Computed values

hybrid DFT (HSE06) predicts that BiNa2S2ScSe2 (space group P2/m, #10) has an energy at which optical absorption first reaches 10 per micrometre of 3.278 eV, a R(589 nm) of 22.95 %, a n at 589 nm of 2.839, a k (589 nm) of 0.000, a n at 193 nm of 1.574 and a k (193 nm) of 2.137. DFT (r2SCAN) gives Ag5F4I (space group I4/m, #87) an energy at which optical absorption first reaches 10 per micrometre of 2.849 eV, a R(589 nm) of 17.71 %, a n at 589 nm of 2.449, a k (589 nm) of 0.091, a n at 193 nm of 1.554 and a k (193 nm) of 0.887. hybrid DFT (HSE06) gives O6SrTa2 (space group P4/mmm, #123) (+1% (001) biaxial strain) an energy at which optical absorption first reaches 10 per micrometre of 4.780 eV, a R(589 nm) of 12.20 %, a n at 589 nm of 2.073, a k (589 nm) of 0.000, a n at 193 nm of 2.306 and a k (193 nm) of 1.067. GW (G₀W₀@HSE06) gives CdMgSe3Zn (space group P63mc, #186) (under 3 GPa pressure) an energy at which optical absorption first reaches 10 per micrometre of 4.117 eV, a R(589 nm) of 16.20 %, a n at 589 nm of 2.347, a k (589 nm) of 0.000, a n at 193 nm of 2.718 and a k (193 nm) of 1.527. DFT-PBEsol gives BaSrO4 (space group C2/m) (at 12 GPa) an energy at which optical absorption first reaches 10 per micrometre of 6.219 eV, a R(589 nm) of 11.54 %, a n at 589 nm of 2.029, a k (589 nm) of 0.000, a n at 193 nm of 2.734 and a k (193 nm) of 0.271. HLE17 gives BFH5N (space group Cmc21, #36) an energy at which optical absorption first reaches 10 per micrometre of 9.325 eV, a R(589 nm) of 2.807 %, a n at 589 nm of 1.403, a k (589 nm) of 0.000, a n at 193 nm of 1.491 and a k (193 nm) of 0.000. DD-RSH-CAM predicts that alpha-quartz O2Si (space group P3221, #154) ([11-20]–[0001] shear strain: +1.2%) has an energy at which optical absorption first reaches 10 per micrometre of 12.42 eV, a R(589 nm) of 3.153 %, a n at 589 nm of 1.432, a k (589 nm) of 0.000, a n at 193 nm of 1.478 and a k (193 nm) of 0.000. When unstrained O2Si (quartz, P3121) is measured, the refractive index is 1.5 (at 2000 nm). r2SCAN+rVV10 gives Ca3In2O6 (space group I4/mmm, #139) (at the lattice parameters of Sr3In2O6) an energy at which optical absorption first reaches 10 per micrometre of 3.866 eV, a R(589 nm) of 13.46 %, a n at 589 nm of 2.159, a k (589 nm) of 0.005, a n at 193 nm of 2.159 and a k (193 nm) of 1.060. evGW0@r2SCAN predicts that CrO6Sr2Ta (space group I4/m, #87) (remark: not the ground state) has an energy at which optical absorption first reaches 10 per micrometre of 5.500 eV, a R(589 nm) of 12.65 %, a n at 589 nm of 2.104, a k (589 nm) of 0.000, a n at 193 nm of 2.490 and a k (193 nm) of 0.656. WC gives InAl3As3P (space group Amm2) an energy at which optical absorption first reaches 10 per micrometre of 2.331 eV, a R(589 nm) of 35.42 %, a n at 589 nm of 3.920, a k (589 nm) of 0.273, a n at 193 nm of 1.120 and a k (193 nm) of 2.547. GW (G₀W₀@HSE06) predicts that O3TiZn (space group Pnma, #62) has an energy at which optical absorption first reaches 10 per micrometre of 4.350 eV, a R(589 nm) of 16.82 %, a n at 589 nm of 2.390, a k (589 nm) of 0.000, a n at 193 nm of 1.874 and a k (193 nm) of 1.486. DFT-PBEsol gives Bi2ClLaO4 (space group P4/mmm, #123) (-0.5% (001) biaxial strain) an energy at which optical absorption first reaches 10 per micrometre of 3.466 eV, a R(589 nm) of 20.68 %, a n at 589 nm of 2.665, a k (589 nm) of 0.081, a n at 193 nm of 1.827 and a k (193 nm) of 2.026. DFT (r2SCAN) gives Hg2MgS3 (space group Cc, #9) an energy at which optical absorption first reaches 10 per micrometre of 2.470 eV, a R(589 nm) of 22.39 %, a n at 589 nm of 2.758, a k (589 nm) of 0.302, a n at 193 nm of 2.385 and a k (193 nm) of 1.248. hybrid DFT (HSE06) predicts that OSr (space group P63/mmc, #194) (+2% (11-20) biaxial strain) has an energy at which optical absorption first reaches 10 per micrometre of 5.168 eV, a R(589 nm) of 8.942 %, a n at 589 nm of 1.853, a k (589 nm) of 0.000, a n at 193 nm of 2.236 and a k (193 nm) of 0.403. When unstrained OSr (Fm-3m) is measured, the refractive index is 1.867 (at 600 nm). LAK gives CdF3Na (space group R3c, #161) an energy at which optical absorption first reaches 10 per micrometre of 5.535 eV, a R(589 nm) of 3.379 %, a n at 589 nm of 1.450, a k (589 nm) of 0.000, a n at 193 nm of 1.597 and a k (193 nm) of 0.266. MVS gives AlInIr2Mg2Ti2 (space group P-4m2, #115) (-1% (001) biaxial strain) an energy at which optical absorption first reaches 10 per micrometre of 1.604 eV, a R(589 nm) of 56.87 %, a n at 589 nm of 5.778, a k (589 nm) of 2.765, a n at 193 nm of 1.544 and a k (193 nm) of 2.378. DFT (r2SCAN) gives MgO4Ru (space group I41/amd, #141) an energy at which optical absorption first reaches 10 per micrometre of 1.245 eV, a R(589 nm) of 15.87 %, a n at 589 nm of 2.305, a k (589 nm) of 0.188, a n at 193 nm of 1.684 and a k (193 nm) of 1.093. DFT-PBEsol gives Cl4CsK2Tl (space group P2/m, #10) ((010) biaxial strain, ε_∥ = +1.5%, ε_⊥ = 0) an energy at which optical absorption first reaches 10 per micrometre of 4.463 eV, a R(589 nm) of 8.624 %, a n at 589 nm of 1.831, a k (589 nm) of 0.000, a n at 193 nm of 1.577 and a k (193 nm) of 0.686. hybrid DFT (HSE06) gives AlGaO3 (space group Pnma, #62) an energy at which optical absorption first reaches 10 per micrometre of 5.729 eV, a R(589 nm) of 9.194 %, a n at 589 nm of 1.870, a k (589 nm) of 0.000, a n at 193 nm of 2.132 and a k (193 nm) of 0.259. mBJ predicts that CSi (space group P3m1, #156) (ε = +2% along [1-100], all other strain components zero) has an energy at which optical absorption first reaches 10 per micrometre of 5.545 eV, a R(589 nm) of 18.78 %, a n at 589 nm of 2.530, a k (589 nm) of 0.000, a n at 193 nm of 3.920 and a k (193 nm) of 0.772. Measurements on unstrained CSi (4H, P63mc) find a refractive index of 2.7. HSE03 gives B2InN4Sc (space group P3m1, #156) (at the lattice parameters of InAlB2N4) an energy at which optical absorption first reaches 10 per micrometre of 3.917 eV, a R(589 nm) of 19.30 %, a n at 589 nm of 2.567, a k (589 nm) of 0.000, a n at 193 nm of 2.550 and a k (193 nm) of 0.998. DFT (r2SCAN) gives Al6AsNP4 (space group P3m1, #156) an energy at which optical absorption first reaches 10 per micrometre of 3.761 eV, a R(589 nm) of 24.83 %, a n at 589 nm of 2.983, a k (589 nm) of 0.090, a n at 193 nm of 1.889 and a k (193 nm) of 2.738. SG4 predicts that GeMgS3 (space group Pnma, #62) has an energy at which optical absorption first reaches 10 per micrometre of 1.245 eV, a R(589 nm) of 40.13 %, a n at 589 nm of 3.402, a k (589 nm) of 1.831, a n at 193 nm of 2.124 and a k (193 nm) of 2.360. mBJ gives Mg2O7Ta2 (space group C2/m, #12) (-0.5% uniaxial strain parallel to [100]) an energy at which optical absorption first reaches 10 per micrometre of 5.827 eV, a R(589 nm) of 7.850 %, a n at 589 nm of 1.778, a k (589 nm) of 0.000, a n at 193 nm of 2.196 and a k (193 nm) of 0.525.